DFT results

K3TcC4N4O2 (space group P-1), neutral K vacancy (6-fold site), 28-atom cell, from the pure elements | MACE-MPA-0 (machine-learned potential) | formation energy 3.70 eV
orthorhombic lutetium orthoaluminate, (001) facet, d_slab = 7.6 Å | DFT (PBEsol) | electron affinity 2.85 eV
tetragonal Ag5PO4Te (space group P4/nmm, #129), Sb dopant on a P site, on 1 of 4 sublattice sites | DD-RSH-CAM | theoretical widest gap near the Fermi level 1.557 eV | theoretical gap between filled and empty levels 1.557 eV
cubic Ga4BiSb3 (space group P-43m, #215) | DFT (r2SCAN) | volume 29.6 Å³/atom
orthorhombic GeSbTe (space group Pnna, #52), 2D slab, layer count 2 | HISS | theoretical smallest direct gap 1.892 eV
Ag8In (space group I4/mmm), (100) surface, 17.3 Å film | r²SCAN+D3(BJ)-ATM | surface energy 1.22 J/m2
tetragonal Ba2Sr2P2O (space group I4/mmm, #139), (100) facet, d_slab = 12.1 Å | DFT-LDA | work function 2.67 eV
monoclinic MgAu2F8 (space group C2/m, #12), 2D slab, layer count 2 | HISS+SOC | theoretical band gap 5.10 eV
monoclinic CdZn2O3 (space group Cc, #9), S dopant on an O site (site 1 of 3), on 1 of 18 sublattice sites | DFT (r2SCAN) | lattice constant a 5.780 Å | lattice constant b 10.20 Å | lattice constant c 5.780 Å | mean distance from the doped site to its 4 nearest neighbours 2.315 Å | change in volume per atom 2.771 %
rhombohedral Al7As6Sb (space group R3m, #160), neutral H in an interstitial position, 42-atom cell, μi = μi(pure element) | MS1 (remark: doubtful: it includes the strain energy of another functional's geometry) | formation energy 1.62 eV
NiCu3 (space group P-6m2), (11-20) surface, 3.7 Å film | DFT-LDA | work function 4.58 eV
rhombohedral magnesium diiodide (MgI2) (space group R-3m, #166), 2D slab, layer count 2 | HSE06+D3 | theoretical smallest direct gap 4.956 eV | hole mass (harmonic mean over directions) 0.670 m_e